We ran r²SCAN on a single additional Ge atom in hexagonal molybdenum phosphide (MoP) in No. 187 (in a P site, the original P pushed off it) and found that its QTAIM atomic charge q(Ge) is -0.24 e, its Ge site moment, m(Ge) is 0 μ_B, its trace of the relaxation volume tensor is 20.7 Å³, its d_min(Ge-P) is 2.47 Å and its d_min(Ge-Mo) is 2.49 Å.
When an added Br atom (bonded to 1 Si at 2.20 Å; 3.1 Å into the amorphous Si3N4 from the interface) at a Si dangling bond (backed by three N) with added Br (charge 0; 2.6 Å into the amorphous Si3N4 from the interface) in a stack of SiO2 on the Si3N4 substrate is calculated with HSE06 (remark: one small model of the interface), the bromine partial atomic charge (IAO scheme, ground state) is -0.19 e.
We ran harmonic transition-state theory on rev-vdW-DF2 on the reaction SiN(CH2CH(CH3)(O))(CH3)2* → dmap* + Si* on Ni(111) (dmap: 1-dimethylamino-2-propoxide) (remark: this method missed its lab check on barriers) and found that its log₁₀ of the forward rate constant k_f (s⁻¹) at 200 °C is 10.6, its log₁₀ of the forward rate constant k_f (s⁻¹) at 300 °C is 11.1, its log₁₀ of the forward rate constant k_f (s⁻¹) at 400 °C is 11.4 and its log10 of the reverse rate coefficient in s⁻¹ per surface site at 300 °C, for unit coverages of the reacting species is 8.1.
We ran HISS on a C vacancy near the 4H-SiC/nitrided SiO2 interface, polar faces (3.2 Å into the 4H-SiC from interface 2, the C face, (000-1), of 4H-SiC against nitrided SiO2, at a site bonded to 4 Si, Fermi level at the VBM of 4H-SiC, against graphite) (remark: one site in one model; includes a wider rearrangement of the stack; involves a charge that breaks a bond of the interface's own; not checked against measurements) and found that its E_f (q = -1) is 6.62 eV and its E_f (q = -2) is 10.20 eV.
We ran LAK with a full core hole on r²SCAN geometries on an O atom (neighbours Ga at 1.82 Å (which has 4 O), Zn at 1.87 Å (4 O), Zn at 1.93 Å (4 O)) in a-GaZnO (Ga:Zn = 2:1) (sample 7, generated by quenching, no defect introduced, smeared by 1 eV, energy axis anchored to the peak position measured for ZnO) (remark: such values missed their lab check; a learned potential made the glass) and found that its oxygen K-edge XAS onset (0.25 Mb cross-section threshold) is 532.17 eV, its O K-edge XAS centroid (528–548 eV) is 538.79 eV, its O K-edge XAS peak position (1st of 2 peaks) is 535.0 eV and its O K-edge absorption peak energy (2nd of 2 peaks) is 538.2 eV.
We ran r²SCAN on r²SCAN+rVV10 geometries on the reaction Si-O + HCl → Si-Cl + H-O of one molecule with one Si-O bond in compacted amorphous SiO2 (single typical site: bond length 1.63 Å, Si under attack with 4 O neighbors, departing O with 2 Si neighbors and a bond angle of 124°) (remark: barely checked against measurements; the glass is a bond-switching model; probably about 0.2 eV too low, to judge by coupled cluster on molecules; the attacked bond doesn't fully break) and found that its E(TS) − E(free molecule) − E(empty glass) is 2.58 eV and its E_a (from the molecule's lowest state next to the bond) is 0.93 eV.
We ran r²SCAN+rVV10 on (0001)-oriented wurtzite Al0.67Sc0.33N between short-circuited titanium-terminated TiN(111) electrodes (8 cation planes thick, ordered alloy with zigzag chains of the rarer cation, rock-salt TiN strained to fit the film, single domain, with 1/3 F added for each outermost cation at its top interface, polarized away from the top interface, planes counted from the interface that the polarization points away from) (remark: not checked against measurements; the electrode is strained by up to 5.6%; an interface reacted) and found that its local cation–anion polar displacement normal to the interface at cation plane 1 is 1.15 Å, its local cation–anion polar displacement normal to the interface at cation plane 2 is 0.60 Å, its local cation–anion polar displacement normal to the interface at cation plane 3 is 0.53 Å, its local cation–anion polar displacement normal to the interface at cation plane 4 is 0.54 Å, its local cation–anion polar displacement normal to the interface at cation plane 5 is 0.55 Å and its local cation–anion polar displacement normal to the interface at cation plane 6 is 0.54 Å.
We ran HSE06 on r²SCAN geometries on an O atom (neighbours Ga at 1.79 Å (which has 4 O), In at 2.06 Å (4 O), In at 2.19 Å (6 O); 2.96 Å from the defect) at an O vacancy (charge +1; the missing O was bonded to 1 In and 2 Ga; nearest metals Ga at 2.0 Å, In at 2.0 Å, Ga at 2.5 Å, Ga at 3.0 Å and Ga at 3.4 Å) in a-InGaO (In:Ga = 1:2) (remark: not checked against measurements; a learned potential made the glass; this form is never the stable one in HSE06) and found that its isotropic component of the ¹⁷O hyperfine tensor is -64.3 MHz, its principal value of A(¹⁷O) with the smallest magnitude is -54.4 MHz, its ¹⁷O hyperfine principal value (intermediate in magnitude) is -54.7 MHz and its principal ¹⁷O HFCC (largest in magnitude) is -83.7 MHz.